Computed values

r²SCAN predicts that cubic Ca3MgO (No. 221) has an energy of formation of -1.2 eV/atom.
r²SCAN gives a neutral vacant Co site in G-phase Hf6Co7Al16 a change of the net moment by a vacancy of -0.05 μB.
vdW-DF3-opt2 predicts that monoclinic Sc2I3 (No. 12) has an energy of formation of -1.0 eV/atom.
r2SCAN+rVV10 predicts that trigonal Na2SrO2 (No. 164) has an energy of formation of -2.0 eV/atom.